Computed values

Compound, Symmetry, Functional, Remark, Result
HgIn4As4O, R3m, r²SCAN, -, ΔEf -0.37 eV/atom
Mo-V compound MoV4, "I4/m, #87", MACE-MPA-0 (machine-learned potential), -, frequency of the lowest Γ-point optical mode (negative values denote imaginary frequencies) 180.3 cm-1
Ge4SSe2Te, "P2/m, #10", PBEsol, without LO-TO splitting, highest optical phonon frequency at Γ 195 cm-1
magnesium cadmium zinc oxide (Mg2CdZnO4), "P-4m2, #115", PBEsol, -, electron effective mass 0.24 m_0
Hg7SeTe6, "R3m, #160", PBEsol, "metallic, and in good metals electrons carry most of the heat; the lattice part leaves out scattering by electrons, so may be too high", frequency of the lowest Γ-point optical mode (negative values denote imaginary frequencies) 13.11 cm-1; average κL at 300 K 1.313 W/m-K; κph(300 K) perpendicular to the c axis 1.241 W/m-K; c-axis lattice thermal conductivity at 300 K 1.458 W/m-K; direction-averaged lattice contribution to the thermal conductivity at 300 K with every element isotopically pure 1.316 W/m-K
lead mercury sulfide (Pb2HgS3), "C2/m, #12", PBEsol, -, volume per atom 24.5 Å³ per atom
cesium vanadium nitride (CsVN2), "Fd-3m, #227", SCAN, -, volume per atom 18.1 Å³ per atom
cesium sodium gallium fluoride (Cs2NaGaF6), "Fm-3m, #225", HSE06, -, volume per atom 16.8 Å³ per atom